Computed values

SOGGA gives Sc3AuIn2 (P4/mmm) a lowest Γ-point phonon frequency excluding acoustic modes (imaginary reported as negative) of 64.43 cm⁻¹.

r2SCAN predicts that Rb2CoF4 (I4/mmm) (+1% uniaxial strain along [110]) has a magnetic moment per atom of 0.4 μB/atom.

rev-vdW-DF2 gives hexagonal GaHgSSe (P6_3mc, #186) a calculated band-gap energy of 0.0 eV.

HSE06+BSE gives monoclinic C5H8F4N2O (C2/c, #15) (at 1.5 GPa) an electron–hole binding energy of the lowest direct excitonic state of 2.979 eV, a lowest bright exciton energy of 3.475 eV and a refractive index at 589 nm including excitonic effects of 1.652.

v2-sregTM predicts that cubic CoRhMnGe (F-43m, #216) has a DOS within ~0.2 eV of E_F of 0.256 states/eV per atom, an average electron speed at the Fermi level of 6.387 10⁵ m/s, a spin polarization near the Fermi level of 95.15 % and a largest local spin magnetic moment μ_spin of 3.351 Bohr magnetons.

r2SCAN predicts that trigonal Al4Cu5Pt (P3m1, #156) (-3.6% biaxial strain in the (0001) plane) has a unit-cell parameter a of 2.614 Å, a cell parameter along the c axis of 21.78 Å, a D_calc of 7.998 g/cm³, a mean nearest-neighbour (NN) spacing of 2.564 Å, a shortest Al–neighbor distance in the first coordination shell of 2.537 Å and a maximum first-shell bond length around aluminum of 2.897 Å.

WC gives monoclinic WSr3S6 (C2/m, #12) (remark: doubtful: it includes the strain energy of another functional's geometry) a formation energy from the elements of -1.3 eV atom⁻¹.

r2SCAN predicts that KAsNb2O6 (Amm2) (at 6 GPa) has a DOS within ~0.2 eV of E_F of 0.397 states/eV per atom.

r2SCAN gives trigonal V5Ba5O14 (P-3m1, #164) a DOS within ~0.4 eV of E_F of 0.265 states/eV per atom, a spin polarization near the Fermi level of 96.73 % and a largest local spin magnetic moment μ_spin of 2.013 Bohr magnetons.

PBEsol+SOC gives monoclinic CoU2S5 (C2/c, #15) (+3% biaxial strain in the (001) plane) a DOS within ~0.4 eV of E_F of 1.405 states/eV per atom, a largest local spin magnetic moment μ_spin of 1.334 Bohr magnetons and a maximum absolute local orbital moment of 1.575 Bohr magnetons.

optB88-vdW gives TaPd5Si (P4/mmm) a DOS within ~0.2 eV of E_F of 0.743 states/eV per atom, a Hill-averaged shear modulus G_H of 50.90 GPa, a Hill Young's modulus E_H of 139.8 GPa, a c11 of 233.6 GPa, a c12 of 175.6 GPa and a c13 of 143.0 GPa.

r2SCAN predicts that hexagonal FeTe (P6_3/mmc, #194) has a magnetic moment per atom of 1.4 μB/atom.

PBEsol+DMFT gives Hf3VTe8 (R-3m) a largest long-lived d-shell local moment in the paramagnetic state of 1.961 Bohr magnetons, a largest unscreened (instantaneous) d-shell local moment of 2.515 Bohr magnetons and a quasi-particle mass in units of the bare band mass of 2.710.

r²SCAN+D3(BJ) predicts that hexagonal Te2Se (P6_3mc, #186) (started as Cmc21) has a formation energy from the elements of 0.0 eV atom⁻¹.

HSE06 predicts that monoclinic ordered RbNaCuSb0.5P0.5 (Pm, #6) has an optical absorption threshold at 10 per micron of 1.998 eV, a 589 nm reflectivity of 30.51 %, a n(589 nm) of 3.354, an extinction coefficient at 589 nm of 0.592, a n(193 nm) of 1.219 and an extinction coefficient at 193 nm of 1.765.

PBE0-1/3 predicts that orthorhombic CrSi2 (Fddd, #70) (+1.12% shear strain between [010] and [100]) (remark: doubtful: the k-points may have missed a band edge, or a crossing of bands) has a calculated band-gap energy of 1.8 eV. In the lab, unstrained CrSi2 (P6222) shows a band gap of 0.3 eV (approximate value).

RPA@PBEsol gives cubic NiCo (Pm-3m, #221) (remark: doubtful: it includes the strain energy of another functional's geometry) a formation energy from the elements of 0.1 eV atom⁻¹.

r²SCAN+D3(BJ) gives orthorhombic C2Cl4N3P (Cmcm, #63) (at 0.5 GPa) an atomic volume of 19 Å^3/atom.

PBEsol gives tetragonal NiPt3MnFe (P4mm, #99) (at 6 GPa) (remark: not the ground state) a unit-cell parameter a of 2.665 Å, a cell parameter along the c axis of 10.88 Å, a D_calc of 16.22 g/cm³, a mean nearest-neighbour (NN) spacing of 2.609 Å, a shortest Fe–neighbor distance in the first coordination shell of 2.610 Å and a maximum first-shell bond length around iron of 2.665 Å.

LDA gives rhombohedral ordered Hg0.5Mg0.5Se0.5Te0.5 (R3m, #160) an atomic volume of 30 Å^3/atom.

r2SCAN gives monoclinic GaSc4YN6 (P2/m, #10) (+3% uniaxial strain along [100]) a CBM effective mass of 0.29 mₑ.

PBEsol gives In2Ga2Te3S (Cmmm) a formation energy from the elements of -0.3 eV atom⁻¹.

SevenNet-l3i5 (machine-learned potential) predicts that rhombohedral Pt2Rh3 (R-3m, #166) has a bulk modulus of 246 GPa.

MS-B86bl gives orthorhombic Ni3Pt5 (Cmmm, #65) (spins alternating (100) planes) a DOS within ~0.4 eV of E_F of 1.226 states/eV per atom and a largest local spin magnetic moment μ_spin of 0.898 Bohr magnetons.

BEEF-vdW gives tetragonal BiAu3 (I4/mmm, #139) a calculated band-gap energy of 0.0 eV.

HSEsol predicts that hexagonal AlIrLu (P-62m, #189) has a DOS within ~0.2 eV of E_F of 0.481 states/eV per atom.

HSE06 gives orthorhombic CuTiHf (Cmmm, #65) an atomic volume of 17 Å^3/atom.

GFN1-xTB (tight binding) gives tetragonal CuNb8 (I4/mmm, #139) a bulk modulus of 91 GPa.

PET-OMat-S (machine-learned potential) gives monoclinic NiPt4Co2Fe (P2/m, #10) (-1% biaxial strain in the (100) plane) an atomic volume of 13 Å^3/atom.

GAM gives tetragonal CuFe2ScZr2 (I4mm, #107) (+1.2% biaxial strain in the (110) plane) a DOS within ~0.4 eV of E_F of 0.819 states/eV per atom.

PBEsol predicts that rhombohedral In3Ga4N7 (R3m, #160) has an atomic volume of 11 Å^3/atom.

LDA predicts that monoclinic AlMg2NaSeS3 (Cm, #8) (+2% biaxial strain in the (010) plane) has a calculated direct band gap of 2.824 eV.